First-principles data

r²SCAN+rVV10 run on Si(100)-(2×1), with one H on each dimer atom, surface Si atom (bonded to 3 Si, and to Mn of the adsorbate; 0.1 Å above the adsorbate-free surface's top heavy atom) beside the adsorbed product of the step Si-H* + Mn(EtCp)2 → Si-Mn(EtCp)* + EtCpH, coverage 0.85 per nm² (remark: the product may have lower forms) finished: min. Si-Si bond distance = 2.36 angstrom, largest bond length d(Si–Si) = 2.42 angstrom, interatomic distance of the Si-Mn bond (substrate to adsorbate) = 2.45 angstrom